Relaxed structures from a DFT study of a free-standing (001) film of 8 cation layers cut from polar orthorhombic (Pca21) ZrO2; polar axis c, 1×2 cell, with 1 × (O²⁻ added on the positive face and O²⁻ taken off on the negative face) per 53 Å² cell

They can include metastable forms, forms that only their symmetry keeps from distorting, and reference structures, such as a clean host or a free molecule. Many lattices were held, and may come from another functional. Learned potentials proposed many of the starting structures, and made any amorphous part.

A film (64 O and 32 Zr atoms), relaxed in r2SCAN+rVV10:
96
Lattice="5.0622 0 0 0 10.5463 0 0 0 34.4" pbc="T T F"
O 2.248 0.878 6.991
O 1.941 3.981 7.04
O 4.994 9.094 7.377
O 4.599 6.205 7.819
Zr 2.956 2.447 7.926
O 4.804 1.745 8.13
Zr 0.906 0.088 8.174
Zr 1.157 5.18 8.364
Zr 3.953 7.97 8.582
O 2.247 6.652 9.325
O 2.446 9.288 9.312
O 2.582 3.924 9.521
O 2.09 1.373 9.566
O 0.002 9.732 10.018
O 0.199 4.5 10.086
O 4.623 7.203 10.348
Zr 3.489 0.254 10.805
Zr 3.54 5.371 10.753
Zr 1.333 8.14 10.799
Zr 1.205 2.809 10.916
O 4.409 2.025 10.952
O 2.242 6.639 11.975
O 2.663 9.272 11.982
O 2.09 1.297 12.115
O 2.616 4.014 12.054
O 4.589 5.859 12.667
O 0.36 8.543 12.671
O 4.478 0.471 12.932
O 0.392 3.3 12.896
Zr 3.685 2.383 13.272
Zr 3.683 7.686 13.289
Zr 1.288 5.109 13.389
Zr 1.26 10.339 13.411
O 2.283 1.222 14.621
O 2.754 3.849 14.583
O 2.333 6.492 14.578
O 2.701 9.097 14.569
O 4.694 7.181 15.136
O 4.653 1.936 15.232
O 0.414 4.611 15.292
O 0.38 9.82 15.298
Zr 3.682 0.15 15.843
Zr 1.345 2.772 15.845
Zr 3.691 5.391 15.859
Zr 1.345 8.021 15.869
O 2.726 3.994 17.132
O 2.333 6.629 17.124
O 2.732 9.262 17.129
O 2.303 1.359 17.152
O 4.658 0.632 17.736
O 0.354 3.276 17.726
O 0.371 8.52 17.747
O 4.673 5.932 17.755
Zr 3.703 2.427 18.394
Zr 1.337 5.052 18.382
Zr 3.687 7.71 18.409
Zr 1.328 10.334 18.38
O 2.279 1.186 19.73
O 2.704 3.819 19.664
O 2.309 6.457 19.667
O 2.69 9.096 19.673
O 4.672 1.919 20.24
O 0.347 4.536 20.238
O 0.306 9.775 20.193
O 4.632 7.195 20.375
Zr 3.696 0.124 20.908
Zr 3.687 5.351 20.916
Zr 1.319 8.061 20.932
Zr 1.344 2.757 20.97
O 2.706 4.022 22.167
O 2.284 6.612 22.188
O 2.7 9.287 22.223
O 2.37 1.374 22.404
O 4.8 0.597 22.59
O 0.321 3.391 22.722
O 0.401 8.616 22.861
O 4.708 5.975 22.955
Zr 3.673 7.736 23.302
Zr 3.851 2.337 23.529
Zr 1.419 5.065 23.486
Zr 1.306 10.389 23.632
O 2.764 3.817 24.619
O 0.368 1.523 24.714
O 2.469 6.517 24.792
O 3.349 9.12 24.785
O 2.902 1.303 25.258
O 0.39 4.426 25.462
O 0.839 9.548 25.573
Zr 1.538 2.723 26.135
Zr 3.644 5.153 26.068
Zr 4.443 0.301 26.276
Zr 2.455 8.316 26.354
O 3.665 6.873 27.056
O 2.759 3.877 27.23
O 0.401 1.608 27.321
O 3.253 9.714 27.409

A film (64 O and 32 Zr atoms), relaxed in r2SCAN+rVV10:
96
Lattice="5.0622 0 0 0 10.5463 0 0 0 34.2" pbc="T T F"
O 3.019 1.299 7
O 2.689 8.758 7.008
O 4.918 6.363 7.508
O 0.449 3.417 7.681
Zr 1.983 10.344 7.922
Zr 4.016 7.997 8.239
O 0.128 9.658 8.153
Zr 3.847 2.475 8.311
Zr 1.109 5.169 8.394
O 2.792 3.984 9.242
O 2.435 6.637 9.28
O 2.421 1.286 9.488
O 2.835 9.297 9.556
O 4.806 1.876 10.053
O 0.383 4.635 10.175
O 4.786 7.314 10.197
Zr 1.465 2.752 10.716
Zr 3.659 5.548 10.721
Zr 1.454 8.173 10.814
Zr 3.792 0.177 10.903
O 0.606 9.998 10.985
O 2.744 4.044 11.906
O 2.318 6.647 11.949
O 2.394 1.418 12.016
O 2.904 9.229 12.091
O 0.4 3.26 12.57
O 4.634 5.911 12.619
O 4.592 0.692 12.892
O 0.534 8.4 12.941
Zr 1.317 5.086 13.244
Zr 1.312 10.324 13.245
Zr 3.717 2.513 13.349
Zr 3.735 7.715 13.358
O 2.242 1.25 14.542
O 2.662 3.887 14.53
O 2.302 6.487 14.525
O 2.728 9.161 14.577
O 0.3 4.569 15.083
O 4.585 2.012 15.25
O 0.358 9.887 15.216
O 4.618 7.208 15.256
Zr 3.653 0.168 15.8
Zr 1.309 2.786 15.821
Zr 3.656 5.416 15.831
Zr 1.319 8.089 15.791
O 2.272 1.389 17.094
O 2.669 4.022 17.088
O 2.268 6.658 17.077
O 2.694 9.3 17.091
O 4.63 0.673 17.706
O 0.322 3.323 17.7
O 4.626 5.917 17.72
O 0.341 8.57 17.693
Zr 3.665 7.735 18.332
Zr 1.295 10.366 18.341
Zr 3.664 2.453 18.352
Zr 1.31 5.101 18.369
O 2.275 1.227 19.629
O 2.696 3.855 19.641
O 2.295 6.502 19.616
O 2.691 9.135 19.624
O 4.648 1.954 20.234
O 4.659 7.198 20.206
O 0.311 9.848 20.206
O 0.365 4.577 20.293
Zr 3.633 0.152 20.897
Zr 1.32 2.754 20.914
Zr 3.686 5.43 20.867
Zr 1.315 8.086 20.861
O 2.322 6.663 22.13
O 2.285 1.401 22.164
O 2.722 4.028 22.19
O 2.657 9.303 22.189
O 4.645 0.697 22.706
O 0.293 8.559 22.699
O 4.671 5.932 22.786
O 0.356 3.335 22.939
Zr 1.389 5.146 23.34
Zr 3.68 7.744 23.442
Zr 3.664 2.407 23.475
Zr 1.179 10.296 23.516
O 2.239 1.168 24.637
O 2.282 6.515 24.624
O 2.636 9.088 24.7
O 2.615 3.909 24.828
O 4.63 1.814 25.254
O 4.727 7.093 25.326
O 0.184 9.759 25.339
Zr 1.259 2.673 25.917
Zr 3.617 5.533 25.985
Zr 3.385 0.13 26.06
Zr 1.515 8.007 26.092
O 0.196 4.384 26.255
O 2.412 1.692 27.115
O 2.446 6.521 27.177
O 2.449 9.369 27.2

A film (64 O and 32 Zr atoms), relaxed in r2SCAN+rVV10:
96
Lattice="5.0622 0 0 0 10.5463 0 0 0 34.4" pbc="T T F"
O 2.954 1.283 7.016
O 2.622 8.744 7.022
O 4.847 6.346 7.523
O 0.381 3.4 7.699
Zr 1.915 10.328 7.937
O 0.061 9.642 8.166
Zr 3.778 2.462 8.327
Zr 3.948 7.983 8.252
Zr 1.038 5.154 8.411
O 2.722 3.971 9.256
O 2.365 6.623 9.295
O 2.349 1.272 9.504
O 2.768 9.282 9.571
O 4.734 1.862 10.07
O 0.312 4.619 10.191
O 4.718 7.298 10.209
Zr 1.394 2.736 10.731
Zr 3.589 5.535 10.736
Zr 1.384 8.16 10.828
Zr 3.72 0.163 10.918
O 0.534 9.983 10.997
O 2.673 4.03 11.918
O 2.32 1.403 12.033
O 2.247 6.634 11.965
O 2.831 9.216 12.108
O 0.328 3.247 12.586
O 4.564 5.899 12.631
O 4.521 0.677 12.903
O 0.461 8.388 12.956
Zr 1.247 5.073 13.257
Zr 1.239 10.31 13.262
Zr 3.646 2.497 13.363
Zr 3.663 7.701 13.375
O 2.591 3.875 14.54
O 2.232 6.472 14.544
O 2.17 1.234 14.563
O 2.654 9.146 14.598
O 0.226 4.558 15.094
O 0.282 9.875 15.233
O 4.513 1.995 15.26
O 4.55 7.192 15.266
Zr 3.58 0.156 15.821
Zr 1.236 2.776 15.83
Zr 3.587 5.407 15.85
Zr 1.243 8.078 15.81
O 2.193 1.382 17.128
O 2.591 4.015 17.091
O 2.198 6.658 17.098
O 2.617 9.289 17.117
O 4.551 0.659 17.722
O 0.229 3.324 17.672
O 0.257 8.557 17.711
O 4.544 5.928 17.753
Zr 3.597 2.45 18.365
Zr 1.232 5.091 18.368
Zr 3.579 7.734 18.367
Zr 1.22 10.355 18.362
O 2.602 3.847 19.63
O 2.208 6.485 19.645
O 2.179 1.213 19.706
O 2.593 9.118 19.65
O 4.574 1.948 20.207
O 0.251 4.559 20.22
O 0.209 9.8 20.175
O 4.536 7.217 20.343
Zr 3.597 0.15 20.883
Zr 1.245 2.781 20.947
Zr 3.589 5.377 20.887
Zr 1.221 8.083 20.908
O 2.611 4.046 22.139
O 2.188 6.636 22.163
O 2.604 9.312 22.2
O 2.274 1.399 22.38
O 4.706 0.626 22.56
O 0.226 3.415 22.7
O 0.304 8.64 22.838
O 4.613 5.999 22.926
Zr 3.577 7.759 23.278
Zr 3.753 2.364 23.505
Zr 1.322 5.09 23.459
Zr 1.208 10.414 23.607
O 2.665 3.84 24.594
O 0.268 1.545 24.689
O 2.372 6.538 24.767
O 3.254 9.14 24.763
O 2.802 1.325 25.232
O 0.289 4.447 25.438
O 0.742 9.571 25.548
Zr 3.544 5.175 26.046
Zr 1.438 2.744 26.11
Zr 4.342 0.322 26.25
Zr 2.356 8.337 26.329
O 3.567 6.895 27.033
O 2.658 3.897 27.205
O 0.299 1.63 27.296
O 3.15 9.736 27.384
